Computed values

Formula & Symmetry & System & Theory & Remark & Result & experimental value \\
\hline
Na₂Bi₂O₂SSe & P4mm & - & TASK & - & electron band mass 0.29 m₀ & - \\
Cs₄RbAuO₂Se & P4/mmm & - & rSCAN & - & calculated min. direct gap 1.496 eV & - \\
CuCd₂Sn₃O₆ & P4mm & - & rev-vdW-DF2 & - & density of states within about 0.4 eV of the Fermi energy 0.152 states/eV per atom & - \\
Ge & P43212 & +1.5% biaxial strain in the (100) plane & GFN1-xTB (tight binding) & - & calculated band gap 0.43 eV & - \\
Fe₂Ni₉As & P4/mmm & - & MGGAC & - & magnetic moment per atom 1.00 Bohr magnetons per atom & - \\
NaSrHfNbO6 & F-43m & - & r2SCAN & doubtful & orientationally averaged effective hole mass (harmonic average) 1.458 m₀ & - \\
NpPd₂Si₂ & I4/mmm & +1.2% (110) biaxial strain & r2SCAN-L & not the ground state & calculated band gap 0.00 eV & - \\
Mn₃FeNi₄ & P2/m & - & PET-OMat-S (machine-learned potential) & - & VRH shear modulus G 49.14 GPa; Young's modulus E in the Hill approximation 132.7 GPa; Poisson's ratio (Hill) 0.350; vL (polycrystal) 5.205 km/s; isotropic aggregate VS 2.503 km/s; elastic Debye temperature θD 365.4 K & - \\
TiFe₄Zn & F-43m & (110) biaxial strain, ε∥ = +1.6%, ε⊥ = 0 & PET-OMat-S (machine-learned potential) & - & E_strain 6.720 meV/atom; half-trace of the in-plane stress tensor (compression negative) 5.199 GPa & - \\
GaAlS3 & Cmc21 & -0.75% biaxial strain in the (010) plane & r2SCAN+D3(BJ) & - & E_strain 1.469 meV/atom; half-trace of the in-plane stress tensor (compression negative) -1.518 GPa & - \\
Al₂In₄SbPAs₄ & Cm & - & r2SCAN+rVV10 & - & volume 26.7 Å3/atom & - \\
B₈N₂AsP₃Sb₂ & C2 & - & r2SCANh & - & lowest photon energy hν with α ≥ 10 μm⁻¹ 3.426 eV; power reflection coefficient at 589 nm 28.38 %; index of refraction n for 589 nm light 3.280; optical extinction coefficient at a wavelength of 589 nm 0.000; index of refraction n for 193 nm light 3.042; optical extinction coefficient at a wavelength of 193 nm 2.818 & - \\
AlGaWO6 & P-31c & - & HSE06 & - & calculated min. direct gap 4.074 eV; orientationally averaged effective hole mass (harmonic average) 0.984 m₀ & - \\
YMn₃Ga₉ & C2/m & +3% axial strain in the [001] direction & PBEsol+DMFT & - & maximum dynamically screened moment of a d shell in the paramagnetic state 1.628 Bohr magnetons; largest instantaneous d-shell magnetic moment 2.470 Bohr magnetons; mass enhancement m*/m 2.697 & - \\
hexagonal zirconium monoxide & P-62m & - & LDA & doubtful: it includes the strain energy of another functional's geometry & formation energy from the elements -3.09 eV per atom & - \\
ScMn₂Al₄ & I4/mmm & in the ScMn₂Ga₄ lattice & PBEsol & - & magnetic moment per atom 0.44 Bohr magnetons per atom & - \\
Ag4MnNiGe2S8 & Amm2 & - & PET-OMat-S (machine-learned potential) & - & volume 21.6 Å3/atom & - \\
MgIn₂HfO₆ & R-3 & in the MgLa₂HfO₆ lattice & HSE06 & - & calculated min. direct gap 3.377 eV & - \\
C₈H₁₆N₂O₈S₂ & P-1 & - & HSE06+D3(BJ) & - & calculated min. direct gap 4.779 eV & - \\
CdMgSeTe & R3m & - & PBEsol & - & volume 30.2 Å3/atom & - \\
HfWN & P4/nmm & - & PBEsol & - & lowest zone-center optical phonon frequency (negative if imaginary) 109.0 cm-1 & - \\
ordered Ge₀.₅Sn₀.₅HfC & I-4m2 & - & HSE06 & - & calculated band gap 0.00 eV & - \\
ZnAs₂ (zinc diarsenide) & Pa-3 & - & HSE06 & doubtful: it includes the strain energy of another functional's geometry & formation energy from the elements 0.16 eV per atom & ZnAs2 (P21/c): formation enthalpy = -7.6 kcal/mol (298 K) \\
C₂H₆Br₅SeTa & Cmc2₁ & in the C₂H₆Cl₅SeTa lattice & ωB97X & - & calculated min. direct gap 7.521 eV & - \\